Simulation summary

formula; symmetry; system; theory; remark; result
the aqueous cleavage of the Si-O bond of Si(OH)3-OC2H5 (a cluster model of deposited SiO2) by water; -; 3 further explicit waters, in pure water, an alternative to the lowest path found, associative path; PBE0-D3(BJ)/SMD//B3LYP-D4; this method missed its lab check; Δ‡G at 25 °C (greatest increase from the reactants or any preceding local minimum) 89.7 kJ/mol
melt-quenched amorphous InGaZnO₄ (quench rate 3 K/ps); -; "Zn atom (bonded to 4 O; 3.83 Å from the defect) at an O vacancy (charge +2; the missing O was bonded to 3 Ga; nearest metals Ga at 1.6 Å, Ga at 2.1 Å, Ga at 2.7 Å, Ga at 2.7 Å and In at 3.2 Å)"; r2SCAN meta-GGA; "not checked against measurements; a learned potential made the glass; includes a lasting rearrangement of the glass; without the cell's charged background, about 0.2 eV higher per unit of positive charge; with the core hole its sign may differ"; "Zn 1s binding energy shift in the initial-state approximation, relative to the Zn mean in the pristine film -0.15 eV; Zn 1s BE shift (initial state only, same atom, defective minus pristine) 0.03 eV"
amorphous SiO₂ slab bearing 4.1 OH per square nanometer of surface; -; "band of the Si-O stretch of OH bonded to Si (mixed with the motion of the slab's own bonds; bend of OH bonded to Si; the higher in wavenumber of 2 such; one mode per cell) at the reacting site after the step O-H* + O-Si(nPr)Cl2* → (O)2Si(nPr)Cl* + HCl (earlier: Si(nPr)Cl3 binds at O-H and loses Cl as HCl), lateral cell size 1.5 nm²"; rev-vdW-DF2; "not checked against measurements; one small patch, and a learned potential made the glass; the product may have lower forms"; infrared band strength per cell for out-of-plane polarisation 110 km/mol
gaseous Mo(NH2)2; -; name: diamidomolybdenum; binary-encounter-Bethe (BEB) theory on G0W0 levels//ωB97X-D3(BJ); not checked against measurements; "total electron ionization cross section at 50 eV 12.3 Å²; total electron ionization cross section at 70 eV 12.7 Å²; total electron ionization cross section at 100 eV 12.2 Å²; total electron ionization cross section at 200 eV 9.63 Å²; total electron ionization cross section at 500 eV 5.65 Å²; total electron ionization cross section at 1000 eV 3.42 Å²"
bare AlN(10-10); -; N atom (bonded to 2 C and Si, and to Al of the surface) of intact adsorbed SiH3(NMe2), coverage 1.08 per nm²; HSE06 ΔSCF on r2SCAN+rVV10 geometries; "not checked against measurements; at best metastable, as a reacted form is lower"; core-level N 1s binding-energy shift (relative to N bonded to 2 C and Si in gaseous SiH3(NMe2)) -0.40 eV
amorphous Al₂O₃ film on amorphous In₃GaZn₂O₈; -; "O atom (bonded to 3 Al at 1.77 to 1.97 Å; 2.8 Å from the defect's centre; 2.6 Å into the amorphous Al2O3 from the interface) at an O vacancy (charge 0; 4.2 Å into the amorphous Al2O3 from the interface) in a stack"; r2SCAN ΔSCF on HSE06 geometries; "atoms' shifts narrowly missed their lab check; one small model of the interface"; O 1s binding energy shift relative to the average inside the defect-free amorphous Al₂O₃ 0.05 eV
antipolar Pbca phase of ZrO₂ with La substituted on 6.25% of the cation sites and 1.56% of the O sites vacant for charge compensation; -; εxx = εyy = -1% referred to the polar phase's (001) plane, this phase's own lowest-energy orientation, one SQS realization, Zr₃₀La₂O₆₃; DFT-LDA; not checked against measurements; energy relative to the polar orthorhombic Pca2_1 film -10.3 meV per formula unit
amorphous 2:1:2 indium-gallium-zinc oxide; -; O atom (bonded to 1 In, 1 Ga and 2 Zn at 1.98 to 2.13 Å), no defects, quench #6; LAK on r2SCAN geometries; "such values missed their lab check; a learned potential made the glass"; oxygen-17 quadrupolar coupling C_Q -2.13 MHz
β-Ga₂O₃; -; F-on-O substitution next to a Li-on-Ga substitution, charge 0, spin 1/2, on the Ga site with 4 O at a mean 1.84 Å and the O site with 3 Ga at a mean 1.91 Å, about C1 symmetry, nucleus: Li with 3 O at 1.82 to 1.95 Å and 1 F at 1.93 Å, part of the defect, 1.95 Å from the atom with the most spin; DD-PBE0 on HSE06 geometries; -; "contact hyperfine coupling to the lithium-7 nucleus -2.97 MHz; anisotropic ⁷Li hyperfine constant b (A∥ = a + 2b) 2.91 MHz; ⁷Li quadrupolar coupling constant CQ 0.18 MHz; spin density integrated over the atom's Voronoi cell -0.003 electrons"
GaN; -; Li-on-Ga substitution next to a Mg-on-Ga substitution, charge -1, spin 1, about Cs symmetry, nucleus: Ga with 4 N at 1.90 to 1.96 Å, 3.93 Å from the atom with the most spin, mean of 2 alike; HSE06 hybrid DFT; -; "⁶⁹Ga quadrupole coupling constant 19.1 MHz; EFG asymmetry parameter η 0.63; spin density integrated over the atom's Voronoi cell -0.006 electrons; PAW-sphere s spin population of the atom -0.005 electrons; PAW-sphere p spin population of the atom -0.011 electrons; integrated d spin density inside the atomic PAW sphere 0.009 electrons"
amorphous 2:3:1 indium-gallium-zinc oxide; -; "O atom (bonded to 2 In and 1 Ga; 2.62 Å from the defect) at interstitial H (charge -1; as H on metal; nearest metals Ga at 1.7 Å, In at 1.9 Å, Ga at 2.8 Å, Ga at 3.0 Å and Ga at 3.0 Å)"; r2SCAN meta-GGA; "not checked against measurements; a learned potential made the glass; usually not the lowest form at this charge; without the cell's charged background, about 0.2 eV higher per unit of positive charge; with the core hole its sign may differ"; "O 1s binding energy shift in the initial-state approximation, relative to the O mean in the pristine film 0.23 eV; O 1s BE shift (initial state only, same atom, defective minus pristine) 0.19 eV"
hydroxylated α-Al₂O₃(0001) surface (15.3 bridging OH nm⁻²); -; "reaction O-AlMeCl* + O3 → O-AlCl(OOOMe)* (oxidant's insertion; following O-H* + AlMe2Cl → O-AlMeCl* + CH4; the grafted Al is bonded to one O and two OH of the surface), 1.37 nm² slab cell"; r2SCAN+rVV10; not checked against measurements; "product energy referenced to the separated reactants -3.64 eV; best-site reaction energy, separated reactants to product (best of the sites found) -3.80 eV"
SiHI₂ on Si-terminated Mo₅Si₃(110); -; -; rev-vdW-DF2; this method missed its lab check; formation energy E_f with respect to gaseous HI, SiH₄ and H₂ -3.26 eV
interstitial H near the interfaces of the ZrO₂/SiO₂/Si(001) structure; -; d = 0.7 Å into a-SiO₂ from the first SiO₂/ZrO₂ interface (interface 2), 1×O in the +1 state, 1×Zr in the -1 state; HSE06 hybrid DFT; "one site in one model; its depth differs with its charge; this method missed its lab check; includes rebonding"; total mass-weighted displacement, +1/-1 9.0 amu^½ Å
Al_Si in an amorphous HfO₂/amorphous SiO₂ stack between TiN(001) electrodes with 1.7 excess O per nm²; -; 9.9 Å from the electrode's outer plane at interface 2 (with the amorphous SiO2) and 0.9 Å from the boundary between the oxides, in the amorphous SiO2, at a site bonded to 4 O, 8.6×10¹³ per cm²; LAK; one site in one model; "equilibrium defect charge state at the electrode's Fermi level -1 e; defect-to-electrode electron transfer (Bader charge analysis) -0.40; Bader partial charge of Al 2.60 e"
amorphous 4:2:3 indium-gallium-zinc oxide; -; "hydroxyl's O at interstitial H (charge -1; with two electrons trapped on metals)"; r2SCAN ΔSCF; "a learned potential made the glass; most sites may ionize in a larger cell; some sites include a lasting rearrangement of the glass; most sites are probably less stable than at charge +1"; dispersion (1 s.d.) of oxygen 1s core-level shifts among 24 sites 0.43 eV
MeOH adsorbed on bare anatase TiO2(001); -; coverage 0.78 per nm², intact; r2SCAN+rVV10; "the real surface's reconstruction is left out; the surface is metastable, as it has a lower form; at best metastable, as a reacted form is lower in r2SCAN+rVV10"; "slab deformation energy 0.19 eV; distortion energy of the adsorbate, E_dist,ads 0.05 eV; interaction energy between the deformed adsorbate and the deformed surface -1.35 eV; nonlocal vdW term of the adsorption energy -0.18 eV; zero-point vibrational energy difference upon adsorption 0.08 eV; largest harmonic wavenumber of the adsorbed species 3768 cm⁻¹"
triply charged cation [Ru(C₂H₈N₂)₃]³⁺ in water; -; "octahedral, doublet, ligand bound by 6 amine N; ligand, in any protonation state: ethylenediamine"; B3LYP-D4/C-PCM with no outer waters; -; highest harmonic frequency 3516 cm⁻¹
hydroxylated monoclinic ZrO2(-111), with 4.5 bridging OH per nm²; -; "surface O atom (bonded to Zr, and to Zr of the adsorbate; accepting an H bond from O; 0.3 Å above the adsorbate-free surface's top heavy atom) beside the adsorbed product of the step O-Zr(C5H5)(NMe2)2* + O3 → O-Zr(C5H5)(NMe2)(NMeCH2-OOOH)* (earlier: ZrCp(NMe2)3 binds at O-H and loses NMe2 as HNMe2), coverage 0.75 per nm²"; HSE06 ΔSCF on r2SCAN+rVV10 geometries; "its lab check passed, but had no case like this; the product may have lower forms"; "O 1s binding energy (referenced to the vacuum level of the adsorbate-free surface, calibrated to one measured line) 534.11 eV; O 1s BE shift from the substrate signal -0.52 eV"
amorphous 1:3:2 indium-gallium-zinc oxide; -; "O atom (bonded to 2 Ga and 2 Zn; to 1 Ga and 2 Zn without the defect; 3.88 Å from the defect) at interstitial H (charge -1; as a hydroxyl; nearest metals Ga at 2.5 Å, Zn at 2.5 Å, Zn at 2.6 Å, Ga at 2.7 Å and In at 2.9 Å)"; r2SCAN meta-GGA; "not checked against measurements; a learned potential made the glass; metals trap two of the electrons, and in HSE06 such forms are almost never as stable as charge +1; includes a lasting rearrangement of the glass; without the cell's charged background, about 0.2 eV higher per unit of positive charge; with the core hole its sign may differ"; "O 1s binding energy shift in the initial-state approximation, relative to the O mean in the pristine film 0.83 eV; O 1s BE shift (initial state only, same atom, defective minus pristine) 0.53 eV"
β-Si₃N₄; -; Pd-on-Si substitution, charge -2, spin 1, about Cs symmetry, nucleus: N with 2 Si at 1.65 Å and 1 Pd at 2.06 Å, 2.06 Å from the atom with the most spin; HSE06 hybrid DFT; -; "smallest-magnitude principal value of the ¹⁴N hyperfine tensor 18.2 MHz; intermediate-magnitude principal value of the ¹⁴N hyperfine tensor 18.2 MHz; largest-magnitude principal value of the ¹⁴N hyperfine tensor 31.4 MHz; core spin-polarisation contribution to the ¹⁴N Fermi contact term -3.97 MHz"
ZnF₂ surface with (101) orientation; -; reaction Zn* + 2 F* + Sn(acac)2(g) → Zn vacancy + ZnF(acac)(g) + SnF(acac)(g) at a top Zn atom (originally bonded to 5 F), lateral cell area of 1.32 nm²; HSE06-D3(BJ)//r2SCAN+rVV10; r2SCAN+rVV10 missed its lab check on which materials etch; overall ΔE per removed atom 2.70 eV
zinc-blende InP; F-43m; Pd on In's site, net spin 2 μB at charge +1 and 3 μB at charge 0; HSE06 hybrid DFT; "the same atoms are lower as another defect; the spin is unsure; from an extrapolated curve; such barriers missed their lab check, and real ones can be far lower"; classical hole capture barrier at charge 0 from the configuration coordinate diagram 0.00 eV
Cu; Fm3̄m, no. 225; atomic silicon adsorbed on the (111) surface, unreconstructed vicinal (332), close-packed B-type steps (triangular microfacet), terrace width 11.7 Å, one Si per 7.6 Å of step length, Si at a step site bound to 1 step-foot, 2 step-edge and 2 terrace Cu; DFT (PBEsol); converged only to about 0.04 eV; change in work function (Φ − Φ_clean) 0.15 eV
WSi₂; I4/mmm, no. 139; Cl interstitial defect, HCl/H₂ atmosphere at 1 bar per gas, in the absence of compound formation; PBEsol on rescaled r2SCAN geometries; not checked against measurements; "log₁₀ ceq (dissolved Cl atoms per host atom, T = 100 °C) -127.8; log₁₀ ceq (dissolved Cl atoms per host atom, T = 400 °C) -73.2; log₁₀ ceq (dissolved Cl atoms per host atom, T = 800 °C) -47.8"
a single Ge adatom on bare wurtzite ZnO(10-10); -; -; transition-state theory on PBEsol with r2SCAN+rVV10's prefactor; "the same calculation in r2SCAN+rVV10 missed its lab check on barriers; the adatom is metastable, as it's lower once it enters or rearranges the surface; the prefactor is assumed, and may be tenfold off"; "per-path rate constant for hopping in the lowest-barrier direction at 25 °C 8.6e+09 s⁻¹; per-path rate constant for hopping in the lowest-barrier direction at 100 °C 2.5e+10 s⁻¹; per-path rate constant for hopping in the lowest-barrier direction at 250 °C 8.8e+10 s⁻¹"
Hf₀.₅Zr₀.₅O₂:Se in the polar Pca21 orthorhombic phase, 3.12% anion-site substitution; -; fully relaxed at zero stress, one Hf₁₆Zr₁₆O₆₂Se₂ special quasirandom structure, uniform switching path that exchanges the polar and spacer layers; r2SCAN+rVV10; -; "volume per cation site at the transition state 36.84 Å3; calculated electronic band gap (at the transition state) 2.68 eV"
an O vacancy near the interface of SiO2 on Si(001) (model 3); -; 0.9 Å into the Si from interface 1, total charge 0, reaction: among the atoms of Si-Si + NH3, a step that breaks N-H and forms Si-H; r2SCAN+rVV10; "one path at one site in one model; not checked against measurements"; EFS − EIS -0.36 eV
amorphous In-Zn oxide (In:Zn = 1:3); -; "Zn atom (bonded to 4 O; 3.90 Å from the defect) (the lower in coupling of 2 such) at an O vacancy with one H 3.5 Å away (charge -1; as H on metal; the missing O was bonded to 1 In and 3 Zn; the metals nearest to the vacant site are Zn at 1.5 Å, Zn at 2.0 Å, Zn at 2.1 Å, In at 2.1 Å and In at 3.5 Å)"; r2SCAN meta-GGA; "such values missed their lab check; a learned potential made the glass; it may ionize in a larger cell; metals trap two of the electrons, and in HSE06 such forms are almost never as stable as charge +1; the sign means little, as η is near 1"; "nuclear quadrupole coupling constant C_Q of ⁶⁷Zn -19.0 MHz; EFG asymmetry parameter η 0.90"
unsupported (011) nanosheet comprising 8 cationic layers of orthorhombic Pca21-Hf₀.₅Zr₀.₅O₂; -; P along c, Hf and Zr in alternate planes, 1 O²⁻ transferred from the negative polar surface to the positive polar surface per 37 Å² cell; HSE06 on r2SCAN+rVV10 geometries; "not checked against measurements; the bare film is only metastable; it may have no barrier to the lower form; only metastable"; ionisation potential shift relative to the clean slab (measured from the bulk valence band maximum, averaged over the two faces) 0.21 eV
m-HfO₂; -; Mg-on-Hf substitution next to a S-on-O substitution, charge 0, on the O site with 3 Hf at 2.04 to 2.14 Å, atom: Mg with 6 O at 1.96 to 2.39 Å and 1 S at 2.66 Å, part of the defect; PBEsol ΔSCF on r2SCAN geometries; "such values missed their lab check, which had only other elements; the frozen core may make Mg's shifts 10 to 20% too large"; Mg 2p binding energy minus that of magnesium substituting for hafnium in charge state -2 0.74 eV
bixbyite In2O3; Ia-3; N on O's site next to Zn on In's site, charge -1, spin 1/2, on the In site with 6 O at a mean 2.19 Å, about C1 symmetry, nucleus: O with 3 In at 2.13 to 2.22 Å and 1 Zn at 2.20 Å, 2.92 Å from the atom with the most spin; HSE06 hybrid DFT; -; PAW-sphere p spin population of the atom 0.019 electrons